Relaxed structures from a DFT study of Ru(PF3)5 adsorbed on Ru(0001) precovered with 5.0 O per nm²

They can include metastable forms and reference structures, such as a clean host or a free molecule. Learned potentials proposed many of the starting structures, and made any amorphous part.

A slab (F15O8P5Ru101), relaxed in rev-vdW-DF2 with the first 50 atoms held:
129
Lattice="13.5531 0 0 -6.7765 11.7373 0 0 0 27.5" pbc="T T F"
Ru 0 1.565 6
Ru 2.711 1.565 6
Ru 5.421 1.565 6
Ru 8.132 1.565 6
Ru 10.842 1.565 6
Ru -1.355 3.912 6
Ru 1.355 3.912 6
Ru 4.066 3.912 6
Ru 6.777 3.912 6
Ru 9.487 3.912 6
Ru -2.711 6.26 6
Ru 0 6.26 6
Ru 2.711 6.26 6
Ru 5.421 6.26 6
Ru 8.132 6.26 6
Ru -4.066 8.607 6
Ru -1.355 8.607 6
Ru 1.355 8.607 6
Ru 4.066 8.607 6
Ru 6.776 8.607 6
Ru -5.421 10.955 6
Ru -2.711 10.955 6
Ru 0 10.955 6
Ru 2.711 10.955 6
Ru 5.421 10.955 6
Ru 1.355 0.782 8.138
Ru 4.066 0.782 8.138
Ru 6.777 0.782 8.138
Ru 9.487 0.782 8.138
Ru 12.198 0.782 8.138
Ru 0 3.13 8.138
Ru 2.711 3.13 8.138
Ru 5.421 3.13 8.138
Ru 8.132 3.13 8.138
Ru 10.843 3.13 8.138
Ru -1.355 5.477 8.138
Ru 1.355 5.477 8.138
Ru 4.066 5.477 8.138
Ru 6.777 5.477 8.138
Ru 9.487 5.477 8.138
Ru -2.711 7.825 8.138
Ru 0 7.825 8.138
Ru 2.711 7.825 8.138
Ru 5.421 7.825 8.138
Ru 8.132 7.825 8.138
Ru -4.066 10.172 8.138
Ru -1.355 10.172 8.138
Ru 1.355 10.172 8.138
Ru 4.066 10.172 8.138
Ru 6.777 10.172 8.138
Ru 5.419 1.558 10.249
Ru -2.708 10.966 10.243
Ru 2.73 1.544 10.307
Ru -0.009 1.56 10.258
Ru 8.129 1.557 10.275
Ru 10.859 1.552 10.285
Ru -1.342 3.919 10.285
Ru 1.343 3.923 10.295
Ru 4.086 3.917 10.287
Ru 6.769 3.915 10.285
Ru 9.496 3.936 10.291
Ru -2.717 6.246 10.259
Ru 0.001 6.243 10.292
Ru 5.427 6.245 10.302
Ru 8.144 6.246 10.252
Ru 2.709 6.272 10.256
Ru -4.065 8.61 10.305
Ru -1.36 8.613 10.286
Ru 1.374 8.604 10.279
Ru 4.053 8.611 10.268
Ru 6.785 8.604 10.298
Ru 2.722 10.949 10.279
Ru -5.409 10.951 10.301
Ru -0.006 10.961 10.295
Ru 5.41 10.968 10.266
Ru 9.459 0.802 12.336
Ru 2.728 3.113 12.323
Ru 8.198 3.116 12.319
Ru 10.805 3.092 12.324
Ru 0.03 7.885 12.321
Ru 1.315 10.194 12.338
Ru 1.41 0.791 12.372
Ru 4.033 0.786 12.437
Ru 6.876 0.762 12.398
Ru 12.164 0.796 12.448
Ru 0.013 3.22 12.395
Ru 5.439 3.208 12.392
Ru -1.274 5.431 12.409
Ru 1.284 5.428 12.399
Ru 4.141 5.403 12.396
Ru 6.708 5.444 12.397
Ru 9.493 5.429 12.445
Ru -2.678 7.843 12.379
Ru 5.44 7.807 12.377
Ru 2.679 7.855 12.447
Ru 8.103 7.907 12.4
Ru -4.128 10.116 12.406
Ru -1.286 10.086 12.405
Ru 6.872 10.127 12.41
Ru 4.044 10.187 12.458
O 0.076 1.648 13.588
O 5.515 1.612 13.576
O 2.696 6.144 13.569
O -2.616 6.276 13.595
O 8.044 6.298 13.586
O 4.11 8.565 13.643
O -2.702 10.838 13.584
O 5.511 10.924 13.622
F 2.871 3.22 15.06
F 7.505 3.455 15.376
F 2.64 0.944 15.794
F 5.033 5.343 15.839
F 7.71 1.123 15.91
F -1.501 11.102 16.275
P 3.14 2.329 16.37
P 7.134 2.45 16.551
F 1.799 2.742 17.099
P 5.038 4.703 17.27
Ru 5.085 2.459 17.462
F 8.387 2.786 17.456
P 5.171 0.2 17.591
F 3.828 5.488 17.886
F 6.212 5.533 17.895
F -2.8 11.182 18.268
F -0.421 11.286 18.385
P 4.952 2.63 19.693
F 3.622 3.162 20.363
F 5.946 3.587 20.466
F 5.14 1.342 20.591

A slab (F15O8P5Ru101), relaxed in rev-vdW-DF2 with the first 50 atoms held:
129
Lattice="13.5531 0 0 -6.7765 11.7373 0 0 0 27.5" pbc="T T F"
Ru 0 1.565 6
Ru 2.711 1.565 6
Ru 5.421 1.565 6
Ru 8.132 1.565 6
Ru 10.842 1.565 6
Ru -1.355 3.912 6
Ru 1.355 3.912 6
Ru 4.066 3.912 6
Ru 6.777 3.912 6
Ru 9.487 3.912 6
Ru -2.711 6.26 6
Ru 0 6.26 6
Ru 2.711 6.26 6
Ru 5.421 6.26 6
Ru 8.132 6.26 6
Ru -4.066 8.607 6
Ru -1.355 8.607 6
Ru 1.355 8.607 6
Ru 4.066 8.607 6
Ru 6.776 8.607 6
Ru -5.421 10.955 6
Ru -2.711 10.955 6
Ru 0 10.955 6
Ru 2.711 10.955 6
Ru 5.421 10.955 6
Ru 1.355 0.782 8.138
Ru 4.066 0.782 8.138
Ru 6.777 0.782 8.138
Ru 9.487 0.782 8.138
Ru 12.198 0.782 8.138
Ru 0 3.13 8.138
Ru 2.711 3.13 8.138
Ru 5.421 3.13 8.138
Ru 8.132 3.13 8.138
Ru 10.843 3.13 8.138
Ru -1.355 5.477 8.138
Ru 1.355 5.477 8.138
Ru 4.066 5.477 8.138
Ru 6.777 5.477 8.138
Ru 9.487 5.477 8.138
Ru -2.711 7.825 8.138
Ru 0 7.825 8.138
Ru 2.711 7.825 8.138
Ru 5.421 7.825 8.138
Ru 8.132 7.825 8.138
Ru -4.066 10.172 8.138
Ru -1.355 10.172 8.138
Ru 1.355 10.172 8.138
Ru 4.066 10.172 8.138
Ru 6.777 10.172 8.138
Ru 0.006 1.562 10.241
Ru 8.146 6.248 10.244
Ru -2.713 10.96 10.233
Ru 2.72 1.54 10.313
Ru 5.421 1.549 10.266
Ru 10.85 1.542 10.297
Ru 8.13 1.556 10.256
Ru -1.332 3.92 10.293
Ru 1.342 3.922 10.298
Ru 4.077 3.924 10.284
Ru 6.774 3.92 10.297
Ru 9.486 3.935 10.301
Ru -2.716 6.249 10.259
Ru 0.003 6.243 10.292
Ru 2.709 6.276 10.255
Ru 5.426 6.254 10.305
Ru -4.064 8.609 10.309
Ru -1.362 8.618 10.284
Ru 1.38 8.598 10.284
Ru 4.055 8.602 10.257
Ru 6.782 8.593 10.282
Ru -5.403 10.959 10.288
Ru -0.01 10.975 10.307
Ru 2.726 10.961 10.288
Ru 5.412 10.963 10.298
Ru 2.725 3.11 12.323
Ru 10.841 3.147 12.319
Ru 0.022 7.889 12.321
Ru 1.301 10.147 12.328
Ru 6.842 10.138 12.325
Ru 9.579 0.742 12.405
Ru 12.13 0.737 12.408
Ru 1.389 0.76 12.378
Ru 4.031 0.789 12.432
Ru 6.795 0.775 12.441
Ru 0.005 3.215 12.398
Ru 5.405 3.218 12.396
Ru 8.172 3.164 12.37
Ru -1.267 5.43 12.409
Ru 1.291 5.436 12.403
Ru 4.142 5.415 12.402
Ru 6.708 5.443 12.399
Ru 9.476 5.424 12.445
Ru -2.679 7.844 12.379
Ru 2.668 7.85 12.449
Ru 5.453 7.838 12.376
Ru 8.098 7.909 12.402
Ru -4.127 10.119 12.406
Ru -1.282 10.098 12.406
Ru 4.074 10.257 12.411
O -0.008 1.576 13.548
O 8.254 1.593 13.598
O 5.395 1.668 13.63
O 2.715 6.148 13.582
O -2.624 6.275 13.586
O 8.04 6.31 13.593
O 4.127 8.671 13.6
O -2.702 10.834 13.591
F 2.766 3.237 14.956
F 7.273 3.839 15.512
F 2.668 0.944 15.672
F 4.844 5.653 16.111
F -1.053 11.491 16.138
P 3.011 2.359 16.289
F 7.928 1.803 16.592
P 6.963 3.027 16.833
F 1.587 2.664 16.905
P 4.492 4.88 17.429
P 5.257 0.428 17.469
Ru 4.849 2.657 17.511
F 3.035 5.417 17.64
F 7.912 3.87 17.777
F -2.684 11.188 17.845
F 5.244 5.804 18.45
F -0.41 11.602 18.424
P 4.537 2.633 19.728
F 3.355 3.481 20.35
F 4.243 1.263 20.462
F 5.671 3.149 20.703

A slab (F15O8P5Ru101), relaxed in rev-vdW-DF2 with the first 50 atoms held:
129
Lattice="13.5531 0 0 -6.7765 11.7373 0 0 0 27.5" pbc="T T F"
Ru 0 1.565 6
Ru 2.711 1.565 6
Ru 5.421 1.565 6
Ru 8.132 1.565 6
Ru 10.842 1.565 6
Ru -1.355 3.912 6
Ru 1.355 3.912 6
Ru 4.066 3.912 6
Ru 6.777 3.912 6
Ru 9.487 3.912 6
Ru -2.711 6.26 6
Ru 0 6.26 6
Ru 2.711 6.26 6
Ru 5.421 6.26 6
Ru 8.132 6.26 6
Ru -4.066 8.607 6
Ru -1.355 8.607 6
Ru 1.355 8.607 6
Ru 4.066 8.607 6
Ru 6.776 8.607 6
Ru -5.421 10.955 6
Ru -2.711 10.955 6
Ru 0 10.955 6
Ru 2.711 10.955 6
Ru 5.421 10.955 6
Ru 1.355 0.782 8.138
Ru 4.066 0.782 8.138
Ru 6.777 0.782 8.138
Ru 9.487 0.782 8.138
Ru 12.198 0.782 8.138
Ru 0 3.13 8.138
Ru 2.711 3.13 8.138
Ru 5.421 3.13 8.138
Ru 8.132 3.13 8.138
Ru 10.843 3.13 8.138
Ru -1.355 5.477 8.138
Ru 1.355 5.477 8.138
Ru 4.066 5.477 8.138
Ru 6.777 5.477 8.138
Ru 9.487 5.477 8.138
Ru -2.711 7.825 8.138
Ru 0 7.825 8.138
Ru 2.711 7.825 8.138
Ru 5.421 7.825 8.138
Ru 8.132 7.825 8.138
Ru -4.066 10.172 8.138
Ru -1.355 10.172 8.138
Ru 1.355 10.172 8.138
Ru 4.066 10.172 8.138
Ru 6.777 10.172 8.138
Ru 0.005 1.562 10.241
Ru 8.146 6.248 10.244
Ru -2.713 10.96 10.233
Ru 2.719 1.54 10.313
Ru 5.42 1.549 10.266
Ru 10.85 1.542 10.297
Ru 8.13 1.556 10.256
Ru -1.332 3.92 10.293
Ru 1.342 3.922 10.298
Ru 4.077 3.924 10.284
Ru 6.774 3.92 10.297
Ru 9.486 3.935 10.301
Ru -2.716 6.249 10.259
Ru 0.003 6.243 10.292
Ru 2.709 6.276 10.255
Ru 5.426 6.254 10.305
Ru -4.064 8.609 10.309
Ru -1.362 8.618 10.284
Ru 1.379 8.598 10.284
Ru 4.055 8.602 10.257
Ru 6.782 8.593 10.282
Ru -5.403 10.959 10.288
Ru -0.011 10.975 10.308
Ru 2.726 10.961 10.288
Ru 5.412 10.963 10.298
Ru 2.725 3.11 12.324
Ru 10.841 3.147 12.319
Ru 0.022 7.889 12.321
Ru 1.3 10.147 12.329
Ru 6.841 10.138 12.325
Ru 9.578 0.742 12.406
Ru 12.13 0.737 12.408
Ru 1.389 0.76 12.378
Ru 4.03 0.789 12.433
Ru 6.794 0.775 12.442
Ru 0.004 3.215 12.398
Ru 5.405 3.218 12.396
Ru 8.172 3.164 12.37
Ru -1.268 5.43 12.409
Ru 1.291 5.436 12.403
Ru 4.142 5.416 12.402
Ru 6.708 5.443 12.399
Ru 9.476 5.424 12.445
Ru -2.679 7.844 12.379
Ru 2.668 7.85 12.449
Ru 5.453 7.838 12.376
Ru 8.098 7.909 12.402
Ru -4.127 10.12 12.406
Ru -1.282 10.098 12.406
Ru 4.073 10.257 12.411
O -0.009 1.576 13.548
O 8.253 1.594 13.599
O 5.394 1.668 13.63
O 2.715 6.148 13.582
O -2.624 6.276 13.586
O 8.04 6.31 13.593
O 4.127 8.672 13.6
O -2.703 10.834 13.591
F 2.757 3.241 14.956
F 7.231 3.866 15.518
F 2.656 0.949 15.674
F -1.052 11.519 16.136
F 4.801 5.675 16.153
P 2.993 2.365 16.291
F 7.91 1.844 16.608
P 6.931 3.058 16.845
F 1.565 2.67 16.897
P 5.248 0.442 17.471
Ru 4.823 2.667 17.525
P 4.449 4.888 17.462
F 2.986 5.413 17.671
F 7.872 3.919 17.782
F -2.686 11.19 17.835
F -0.418 11.618 18.426
F 5.188 5.808 18.496
P 4.507 2.623 19.742
F 3.321 3.462 20.368
F 4.215 1.246 20.462
F 5.638 3.132 20.723

A slab (F15O8P5Ru101), relaxed in rev-vdW-DF2 with the first 50 atoms held:
129
Lattice="13.5531 0 0 -6.7765 11.7373 0 0 0 27.5" pbc="T T F"
Ru 0 1.565 6
Ru 2.711 1.565 6
Ru 5.421 1.565 6
Ru 8.132 1.565 6
Ru 10.842 1.565 6
Ru -1.355 3.912 6
Ru 1.355 3.912 6
Ru 4.066 3.912 6
Ru 6.777 3.912 6
Ru 9.487 3.912 6
Ru -2.711 6.26 6
Ru 0 6.26 6
Ru 2.711 6.26 6
Ru 5.421 6.26 6
Ru 8.132 6.26 6
Ru -4.066 8.607 6
Ru -1.355 8.607 6
Ru 1.355 8.607 6
Ru 4.066 8.607 6
Ru 6.776 8.607 6
Ru -5.421 10.955 6
Ru -2.711 10.955 6
Ru 0 10.955 6
Ru 2.711 10.955 6
Ru 5.421 10.955 6
Ru 1.355 0.782 8.138
Ru 4.066 0.782 8.138
Ru 6.777 0.782 8.138
Ru 9.487 0.782 8.138
Ru 12.198 0.782 8.138
Ru 0 3.13 8.138
Ru 2.711 3.13 8.138
Ru 5.421 3.13 8.138
Ru 8.132 3.13 8.138
Ru 10.843 3.13 8.138
Ru -1.355 5.477 8.138
Ru 1.355 5.477 8.138
Ru 4.066 5.477 8.138
Ru 6.777 5.477 8.138
Ru 9.487 5.477 8.138
Ru -2.711 7.825 8.138
Ru 0 7.825 8.138
Ru 2.711 7.825 8.138
Ru 5.421 7.825 8.138
Ru 8.132 7.825 8.138
Ru -4.066 10.172 8.138
Ru -1.355 10.172 8.138
Ru 1.355 10.172 8.138
Ru 4.066 10.172 8.138
Ru 6.777 10.172 8.138
Ru 0.006 1.561 10.24
Ru 8.145 6.246 10.244
Ru -2.713 10.961 10.235
Ru 2.72 1.54 10.31
Ru 5.42 1.548 10.268
Ru 10.849 1.543 10.3
Ru 8.13 1.556 10.256
Ru -1.331 3.919 10.294
Ru 1.343 3.922 10.296
Ru 4.077 3.923 10.283
Ru 6.774 3.918 10.3
Ru 9.486 3.935 10.305
Ru -2.715 6.249 10.257
Ru 0.004 6.243 10.289
Ru 2.709 6.276 10.256
Ru 5.426 6.254 10.305
Ru -4.064 8.609 10.308
Ru -1.361 8.619 10.283
Ru 1.38 8.598 10.283
Ru 4.055 8.602 10.257
Ru 6.781 8.593 10.282
Ru -5.404 10.959 10.288
Ru -0.011 10.974 10.307
Ru 2.725 10.962 10.288
Ru 5.411 10.963 10.297
Ru 2.726 3.108 12.316
Ru 10.844 3.147 12.328
Ru 0.022 7.888 12.32
Ru 1.3 10.147 12.328
Ru 6.842 10.138 12.325
Ru 9.575 0.741 12.404
Ru 12.13 0.732 12.403
Ru 1.393 0.763 12.381
Ru 4.022 0.794 12.446
Ru 6.8 0.773 12.443
Ru 0.015 3.215 12.397
Ru 5.401 3.219 12.406
Ru 8.168 3.167 12.374
Ru -1.267 5.435 12.399
Ru 1.292 5.432 12.406
Ru 4.137 5.412 12.405
Ru 6.706 5.441 12.401
Ru 9.472 5.431 12.437
Ru -2.678 7.84 12.373
Ru 2.668 7.85 12.448
Ru 5.452 7.838 12.377
Ru 8.098 7.908 12.4
Ru -4.127 10.118 12.406
Ru -1.283 10.098 12.405
Ru 4.072 10.257 12.41
O -0.018 1.57 13.542
O 8.257 1.603 13.603
O 5.405 1.657 13.62
O 2.712 6.154 13.582
O -2.624 6.266 13.593
O 8.037 6.308 13.591
O 4.127 8.671 13.599
O -2.703 10.83 13.592
F 10.797 3.298 15.033
F -1.91 8.396 15.736
F -4.246 7.829 15.789
F -0.505 3.416 15.859
F 0.414 6.357 15.895
F 8.259 4.63 16.18
P -1.971 3.7 16.379
P -2.942 7.621 16.653
F 11.337 2.31 17.093
P -0.225 6.183 17.316
P 8.966 5.046 17.515
Ru -2.402 5.596 17.474
F -3.206 8.804 17.671
F 0.226 7.546 17.947
F 0.86 5.248 17.952
F 7.93 6.11 18.016
F 8.517 3.833 18.404
P -2.282 5.462 19.706
F -2.257 4.049 20.416
F -1.045 6.094 20.462
F -3.433 6.095 20.588

A slab (F15O8P5Ru101), relaxed in rev-vdW-DF2 with the first 50 atoms held:
129
Lattice="13.5531 0 0 -6.7765 11.7373 0 0 0 27.5" pbc="T T F"
Ru 0 1.565 6
Ru 2.711 1.565 6
Ru 5.421 1.565 6
Ru 8.132 1.565 6
Ru 10.842 1.565 6
Ru -1.355 3.912 6
Ru 1.355 3.912 6
Ru 4.066 3.912 6
Ru 6.777 3.912 6
Ru 9.487 3.912 6
Ru -2.711 6.26 6
Ru 0 6.26 6
Ru 2.711 6.26 6
Ru 5.421 6.26 6
Ru 8.132 6.26 6
Ru -4.066 8.607 6
Ru -1.355 8.607 6
Ru 1.355 8.607 6
Ru 4.066 8.607 6
Ru 6.776 8.607 6
Ru -5.421 10.955 6
Ru -2.711 10.955 6
Ru 0 10.955 6
Ru 2.711 10.955 6
Ru 5.421 10.955 6
Ru 1.355 0.782 8.138
Ru 4.066 0.782 8.138
Ru 6.777 0.782 8.138
Ru 9.487 0.782 8.138
Ru 12.198 0.782 8.138
Ru 0 3.13 8.138
Ru 2.711 3.13 8.138
Ru 5.421 3.13 8.138
Ru 8.132 3.13 8.138
Ru 10.843 3.13 8.138
Ru -1.355 5.477 8.138
Ru 1.355 5.477 8.138
Ru 4.066 5.477 8.138
Ru 6.777 5.477 8.138
Ru 9.487 5.477 8.138
Ru -2.711 7.825 8.138
Ru 0 7.825 8.138
Ru 2.711 7.825 8.138
Ru 5.421 7.825 8.138
Ru 8.132 7.825 8.138
Ru -4.066 10.172 8.138
Ru -1.355 10.172 8.138
Ru 1.355 10.172 8.138
Ru 4.066 10.172 8.138
Ru 6.777 10.172 8.138
Ru 1.353 3.919 10.234
Ru -2.705 6.257 10.241
Ru 5.434 10.943 10.243
Ru 0.003 1.567 10.306
Ru 2.705 1.576 10.285
Ru 5.445 1.556 10.284
Ru 8.121 1.56 10.257
Ru 10.847 1.552 10.28
Ru -1.338 3.917 10.288
Ru 4.055 3.932 10.307
Ru 6.791 3.919 10.288
Ru 9.478 3.921 10.298
Ru 0.009 6.236 10.31
Ru 2.709 6.243 10.268
Ru 8.139 6.238 10.298
Ru 5.419 6.251 10.256
Ru -4.043 8.614 10.294
Ru -1.368 8.617 10.297
Ru 1.366 8.618 10.283
Ru 4.063 8.613 10.297
Ru 6.776 8.63 10.3
Ru -5.425 10.945 10.259
Ru -2.707 10.938 10.292
Ru 2.715 10.949 10.304
Ru -0.002 10.971 10.256
Ru 4.088 0.846 12.322
Ru 5.367 3.105 12.328
Ru 10.908 3.096 12.325
Ru 0.015 7.804 12.316
Ru 8.131 7.842 12.32
Ru 1.387 0.802 12.378
Ru 6.736 0.808 12.448
Ru 9.519 0.795 12.375
Ru 12.164 0.863 12.394
Ru -0.061 3.076 12.404
Ru 2.784 3.056 12.407
Ru 8.139 3.214 12.411
Ru 6.868 5.438 12.405
Ru 9.419 5.431 12.406
Ru -1.318 5.459 12.382
Ru 1.312 5.49 12.445
Ru 4.088 5.469 12.442
Ru -2.701 7.91 12.402
Ru 2.691 7.916 12.405
Ru 5.461 7.86 12.369
Ru -3.977 10.123 12.409
Ru -1.418 10.127 12.408
Ru 1.428 10.106 12.405
Ru 4 10.139 12.398
Ru 6.762 10.123 12.438
O -2.725 6.267 13.547
O 8.196 1.628 13.599
O 1.363 3.791 13.589
O 5.546 6.293 13.6
O 2.695 6.356 13.618
O 0.004 10.849 13.582
O -5.338 10.965 13.582
O 5.331 11.006 13.603
F 4.615 8.523 15.635
F 7.016 8.638 15.603
F 0.405 1.476 15.664
F 11.581 1.811 15.743
F 2.965 11.121 15.752
P 12.742 1.213 16.645
P 5.806 8.974 16.576
F -4.671 10.847 16.697
P 3.486 11.047 17.229
F 5.9 7.641 17.423
F -0.587 2.497 17.542
Ru 5.707 10.952 17.622
F 2.585 9.868 17.737
F 9.449 0.511 17.825
P -5.616 10.857 17.946
F -5.017 9.622 18.706
F 1.854 0.267 18.76
P 5.323 10.932 19.831
F 11.343 0.407 20.51
F 4.435 9.786 20.465
F 6.54 10.847 20.838
